{"formula": "Fe3OF5", "sg": "Pm, no. 6", "xc": "r²SCAN+U", "n(Fe 3d) per atom summed over filled states": 6.0, "Fe 3d-band center vs. VBM (occupied states) [eV]": -4.78, "n(O 2p) per atom summed over filled states": 5.2, "O 2p-band center vs. VBM (occupied states) [eV]": -3.97, "n(F 2p) per atom summed over filled states": 5.7, "F 2p-band center vs. VBM (occupied states) [eV]": -5.96}
{"formula": "CrAsS", "sg": "P213, no. 198", "xc": "r²SCAN", "n(Cr 3d) per atom summed over filled states": 4.8, "Cr 3d-band center vs. VBM (occupied states) [eV]": -1.73, "n(As 4s) per atom summed over filled states": 1.7, "As 4s-band center vs. VBM (occupied states) [eV]": -10.08, "n(As 4p) per atom summed over filled states": 3.5, "As 4p-band center vs. VBM (occupied states) [eV]": -2.41}